Computed values

* hafnium tin selenide (Hf2SnSe6) (C2/m, no. 12): B3PW91 calculated bandgap energy 1.32 eV
* scandium platinum sulfide (Sc6PtS2) (P-62m, no. 189): DFT-PBEsol N(E) within ~0.2 eV of E_F 1.121 states/eV per atom, Voigt–Reuss–Hill shear modulus 40.62 GPa, modulus of elasticity (Hill average) 106.3 GPa, elastic tensor component C11 137.0 GPa, elastic tensor component C12 82.69 GPa, elastic tensor component C13 66.24 GPa
* TiSn3S4Se4 (Pm), +1.5% uniaxial strain along [010]: DFT-HSE06 calculated bandgap energy 0.42 eV
* titanium niobium nitride (TiNbN2) (P4/mmm, no. 123), -1.6% (001) biaxial strain: mBEEF N(E) within ~0.2 eV of E_F 0.441 states/eV per atom, ⟨v_F⟩ 8.011 10⁵ m/s, avg. in-plane stress (+ = tension) -11.72 GPa
* WV4 intermetallic (I4/m, no. 87): DFT-r2SCAN cell volume per atom 13.8 Å³/atom
* half-Heusler CuMgSb, +1.5% (001) biaxial strain: PET-OMat-S (machine-learned potential) total energy per atom referenced to zero strain 3.064 meV/atom, avg. in-plane stress (+ = tension) 1.519 GPa
* scandium copper aluminum germanide (ScCuAl4Ge2) (R-3m, no. 166), shear strain of +1.2% between the [0001] and [11-20] directions: AM05 N(E) within ~0.2 eV of E_F 0.195 states/eV per atom
* IrCo5Ni (I4mm): DFT-HSE06 N(E) within ~0.4 eV of E_F 0.471 states/eV per atom, spin polarisation near the Fermi level -46.73 %, largest on-site spin moment 2.103 μB